| compound | symmetry | system | functional | result |
|---|---|---|---|---|
| triclinic C₇H₅Br₂NO₂ | P1̄ | -2% uniaxial strain parallel to [001] | r2SCAN+D3(BJ) | reciprocal of the direction-averaged inverse hole effective mass 2.779 m₀ |
| monoclinic Ti₆AlGa₂N₃ | C2/m | - | HISS+SOC | calculated band gap 0.00 eV |